iridium (space group Fm-3m, No. 225), sulfur replacing iridium at the intrinsic stacking fault on the (111) plane | r2SCAN meta-GGA | Q<sub>Bader</sub>(S), site nearest the fault plane: -0.19 e | d<sub>min</sub>(S–X) at the site nearest the fault plane, X = any neighboring atom: 2.344 Å | sulfur Bader net charge away from the fault (bulk-like site): -0.19 e | shortest bond length of S in the bulk-like region away from the fault: 2.343 Å | relaxation volume far from the fault: 2.4 Å3
interstitial B at the (113) twin boundary in C54 TiSi2, 2.79 solute atoms per nm², with a the shortest axis and c the longest | LAK + Landauer transport (remark: the same calculation in r2SCAN missed its lab check on pure metals' clean boundaries; may not be converged) | additional specific resistance due to the solute: 0.010 fΩ m² | resistance–area product (RA): 1.67 fΩ m² | mean electron reflection probability: 50.2 % | conductance per area from the Landauer formula: 0.3009 ×10¹⁵ S/m²
Ti in place of one Co atom 0.7 Å below the Si-terminated CoSi2(111) surface | rev-vdW-DF2 (remark: this method missed its lab check on pure metals; the thin clean slab is slightly more stable with its upper planes slid; reference state: metastable, as the impurity lies lower away from the site) | seg. energy (ref. like site at depth 3.8 Å, negative favors this site): -0.76 eV
gas-phase electron-impact dissociative ionization MoCl(CO)<sub>4</sub> + e⁻ → CO⁺ + MoCl(CO)<sub>3</sub> + 2e⁻ | ωB97M-V//ωB97X-D3(BJ) (remark: not checked against measurements) | 0 K thermochemical threshold energy: 15.17 eV
D019 Mg<sub>0.25</sub>Cd<sub>0.75</sub> (space group P6<sub>3</sub>/mmc, No. 194), r2SCAN lattice parameters and atomic positions | LAK | areal ballistic conductance for transport normal to the (0001) plane: 0.525 ×10¹⁵ S/m² | areal ballistic conductance for transport normal to the (10-10) plane: 0.518 ×10¹⁵ S/m² | areal ballistic conductance for transport normal to the (11-20) plane: 0.530 ×10¹⁵ S/m² | areal ballistic conductance for transport normal to the (10-11) plane: 0.544 ×10¹⁵ S/m²
clean Mo(110) surface, GaCl3 adsorbed on a full inhibitor layer of butanethiol (bound by BuSH → C4H9S* + ½ H2; 5.9 per nm²), in-plane cell area 1.54 nm², pressure of the gas 10 Pa | transition-state theory on optB88-vdW//r2SCAN+rVV10 (remark: not checked against measurements; with estimated vibrations) | log10 of the fractional coverage of physisorbed or chemisorbed intact molecules in equilibrium with the gas at 250 °C, not counting reactions: -8.3
wurtzite Al<sub>0.67</sub>Sc<sub>0.33</sub>N doped with Ti (12.5% of cation sites), charge-compensated by cation vacancies (4.17% of cation sites), fully relaxed, single Al<sub>24</sub>Sc<sub>16</sub>Ti<sub>6</sub>N<sub>48</sub> SQS | r2SCAN+rVV10 | density: 3.475 g/cm3 | effective polar phonon frequency perpendicular to c: 600 cm^-1 | c-axis effective polar phonon wavenumber: 392 cm^-1
gas-phase dissociative ionization e⁻ + ZnEt(tBu) → Zn(tBu)⁺ + C2H5 + 2 e⁻ | PBE0-D3(BJ)//ωB97X-D3(BJ) (remark: not checked against measurements) | 0 K thermochemical threshold energy: 9.10 eV
clean MgO(100) surface, N atom (bonded to 2 C and Ti, and to Mg of the surface; N-C 1.46 Å, N-Ti 2.05 Å, N-surface Mg 2.32 Å; one of 2 alike) of intact adsorbed Ti(NMe2)4, surface coverage 0.71 nm⁻² | r2SCAN+rVV10 | height along the surface normal, measured from the adsorbate-free slab's topmost heavy atom: 2.5 Å
a-In–Ga–Zn–O with cation ratio In:Ga:Zn = 4:1:1, O atom (bonded to 1 In, 1 Ga and 2 Zn; 3.58 Å from the defect) at an O vacancy (charge 0; the missing O was bonded to 3 In and 1 Zn; nearest metals In at 1.9 Å, In at 2.0 Å, In at 2.4 Å, Zn at 2.7 Å and Ga at 3.6 Å) | HSE06 on r2SCAN geometries (remark: such values missed their lab check; a learned potential made the glass; it may ionize in a larger cell) | ¹⁷O C_Q: -3.22 MHz
pair of neutral Zr atoms in vacuum, lowest state found, referenced to the free atoms | scalar-relativistic MP2 (remark: not checked against measurements; far from CCSD(T), as second order isn't enough) | E<sub>int</sub> at R = 1.5 Å: 15.68 eV | E<sub>int</sub> at R = 1.6 Å: 7.420 eV | E<sub>int</sub> at R = 1.8 Å: -0.884 eV | E<sub>int</sub> at R = 2 Å: -3.944 eV | E<sub>int</sub> at R = 2.2 Å: -4.954 eV
CH<sub>3</sub>NC(CH<sub>3</sub>)NCH adsorbate on the Al/Rh-terminated RhAl(110) facet | rev-vdW-DF2 | adsorbate net charge from Bader charge analysis: -0.97 e | work function change upon adsorption at one adsorbate per 1.01 nm²: -1.47 eV | highest adsorbate normal-mode frequency (harmonic approximation): 3064 cm^-1
diffusion of silicon atoms along the Σ9 coincidence-site-lattice symmetric tilt boundary (221)[1-10] in fcc copper | GGA-PBEsol (remark: the same calculation in r2SCAN missed its lab check) | migration barrier of the Si_Cu–V_Cu complex in the [1-10] direction: 0.58 eV | migration barrier of the Si_Cu–V_Cu complex in the [11-4] direction: 0.80 eV | diffusion barrier of the Si interstitial or interstitialcy along [1-10]: 0.45 eV | diffusion barrier of the Si interstitial or interstitialcy along [11-4]: 0.70 eV
gaseous MoOCl⁺, triplet, cation of: chlorooxomolybdenum | PBE0-D3(BJ)//ωB97X-D3(BJ) (remark: the singlet is spin-contaminated, so the true gap is probably about twice this) | relative electronic energy of the singlet (triplet = 0): 0.30 eV
gas-phase reaction BiH2Ph → BiH2 + Ph | ωB97M-V//PBE0-D3(BJ) (remark: not checked against measurements) | bond dissociation enthalpy, ΔH_298: 240.3 kJ/mol | Gibbs free energy of reaction at 298 K and 1 bar: 194 kJ/mol | Gibbs free energy of reaction at 500 K and 1 bar: 162 kJ/mol | Gibbs free energy of reaction at 700 K and 1 bar: 131 kJ/mol
a-In-Ga-Zn-O (In:Ga:Zn = 3:1:2) containing an H_i defect, q = -1, H–In = 1.78 Å, H–Ga = 2.16 Å, nearest O at 2.35 Å from H | r2SCAN meta-GGA (remark: a learned potential made the glass; this method's wavenumbers just missed their lab check) | highest harmonic wavenumber of H: 1652 cm^-1 | Bader charge of H: -0.44 e
Mn at the (11-21)[1-100] symmetric tilt grain boundary of hcp Ru, one impurity atom per 0.84 nm² | GGA-PBEsol (remark: only its sign in r2SCAN was checked against measurements) | Rice-Wang change in work of separation per solute atom, solute at its most stable site on either fracture surface (negative if embrittling): -0.40 eV
F_O in low-density a-InGaZnO<sub>4</sub> (4.75 g/cm³), averaged over sites | HISS (remark: a learned potential made the glass; not checked against measurements; the sites that gave a value needn't be typical) | reaction energy E<sub>r</sub> for occupying the vacant O site from ½F<sub>2</sub> (charge state going from +2 to +1, electron chemical potential at the CBM, negative if downhill): -5.67 eV
hydroxylated (0001) surface of α-quartz SiO<sub>2</sub> with 9.7 geminal silanol groups nm⁻², etch step (*O)2SiF2 + HF(g) → (*O)SiF3 + *OH (HF breaking the Si-O back bond, with a neighbouring group of the surface as the proton's relay), surface area of 1.44 nm² per cell | ωB97M-V//r2SCAN+rVV10 (remark: not checked against measurements) | reactant adsorption energy before reaction (negative means binding): -0.47 eV | reaction energy ΔE<sub>r</sub> from the isolated reactants to the product: 0.00 eV | minimum ΔE<sub>rxn</sub> over the sites sampled (separated reactants → product): -0.37 eV
MgCp2 adsorbed on a free monolayer of MoS2, coverage 0.72 per nm², intact | r2SCAN+rVV10 | Q<sub>Bader</sub>(adsorbate), net: 0.05 e | vacuum energy level shift on adsorption: -0.24 eV
Ag3 cluster on Ta(110), lowest-energy structure found, unreacted with the surface | RPBE (remark: the same calculation in r2SCAN+rVV10 missed its lab check) | energy per atom to break the cluster up completely into isolated adatoms on the surface: -0.04 eV | energy cost of splitting off one atom as an isolated adatom: -0.05 eV | E<sub>form</sub> per atom (vs. bulk metal): -0.54 eV | average binding energy per atom of the supported cluster, free-atom reference (positive = bound): 2.56 eV
a-In–Ga–Zn–O with cation ratio In:Ga:Zn = 1:1:4, Zn atom (bonded to 5 O; 3.70 Å from the defect) at interstitial H (charge -1; as H on metal; nearest metals Zn at 1.7 Å, In at 1.9 Å, Zn at 2.5 Å, In at 2.9 Å and Zn at 3.2 Å) | r2SCAN meta-GGA (remark: not checked against measurements; a learned potential made the glass; usually not the lowest form at this charge; without the cell's charged background, about 0.2 eV higher per unit of positive charge; with the core hole its sign may differ) | initial-state contribution to the Zn 1s binding energy shift from the average over Zn atoms in the defect-free film: -0.05 eV | defect-induced initial-state shift in the Zn 1s binding energy of the same atom: 0.07 eV
the gas-phase dissociative electron attachment e⁻ + Sr(allyl)2 → Sr(allyl) + allyl⁻ | ωB97M-V//ωB97X-D3(BJ) (remark: not checked against measurements) | 0 K thermochemical threshold energy: 2.01 eV
alpha-quartz germanium(IV) oxide (space group P3<sub>1</sub>21, No. 152), Mg<sub>i</sub> | DD-RSH-CAM (remark: a further charge may be stable; a lower state may be missing; this method missed its lab check) | highest stable charge q: 2 e | lowest stable charge state q: 0.00 e
single Bi atom adsorbed on free-standing pentagonal PdSe<sub>2</sub> monolayer | r2SCAN+rVV10 (remark: not checked against measurements) | uncharged defect formation energy with solid bismuth as the reservoir: 0.90 eV
gaseous BH2⁻, triplet, anion of: boron dihydride | ωB97X-D3(BJ) (remark: a ground state's spin is unsure) | ZPE: 0.372 eV
amorphous ternary oxide containing indium and zinc in a mole ratio of 1 to 2, Zn atom (bonded to 4 O at 1.95 to 2.03 Å), quenched structure 2, no defects | HSE06 on r2SCAN geometries (remark: such values missed their lab check; a learned potential made the glass) | ⁶⁷Zn C_Q: 18.3 MHz
gas-phase dissociative electron attachment e⁻ + RhMeCl → RhCl + CH3⁻ | PBE0-D3(BJ)//ωB97X-D3(BJ) (remark: not checked against measurements) | 0 K thermochemical threshold energy: 2.20 eV
gas-phase dissociation CoCp(CO)(PH3) → CoCp(PH3) + CO | r2SCAN-D4//ωB97X-D3(BJ) (remark: not checked against measurements) | bond dissociation energy at 0 K: 1.99 eV
Gd-doped polar orthorhombic Hf<sub>0.5</sub>Zr<sub>0.5</sub>O<sub>2</sub> (Pca2₁) with Gd on 12.5% of cation sites and charge-compensating vacancies on 3.12% of O sites, unstressed, one Hf<sub>14</sub>Zr<sub>14</sub>Gd<sub>4</sub>O<sub>62</sub> SQS, +P to −P along the lowest unconstrained path located, 32 f.u. switched | r2SCAN+rVV10 (remark: 4f levels left out) | transition-state volume per cation: 34.26 Å3 | theoretical energy band gap (at the transition state): 3.85 eV
c-BN, Zn on B's site, charge +1, 2 unpaired electrons, no free-carrier scattering, 1e20 defects/cm³ | r2SCAN + T-matrix and Boltzmann transport (remark: this method missed its lab check on dopants that give free carriers; leaves out scattering by the defect's spin or reorientation; rough, as its spin state depends on the k-points; sensitive to a small gap between the defect's levels) | LTC at 300 K with the defect modelled solely by its mass difference ΔM: 364 W/(m·K)
the gas-phase protolysis WH2Cp2 + HCl → WH2CpCl + CpH | PBE0-D3(BJ)//ωB97X-D3(BJ) (remark: the same calculation in ωB97M-V missed its lab check on transition metals' reaction enthalpies) | enthalpy change of the reaction at 298 K: 122.1 kJ/mol